Simulation summary

a-InGaZnO$_{4}$, Ga atom (bonded to 5 O; 2.71 Å from the defect) at an O vacancy (charge +2; the missing O was bonded to 1 In, 1 Ga and 1 Zn; nearest metals Ga at 2.3 Å, In at 2.5 Å, Zn at 2.7 Å, Ga at 2.7 Å and Ga at 3.2 Å) by r²SCAN (remark: such values missed their lab check; a learned potential made the glass) → C_Q(⁷¹Ga) 16.3 MHz, asymmetry η$_{Q}$ of the quadrupole coupling tensor 0.23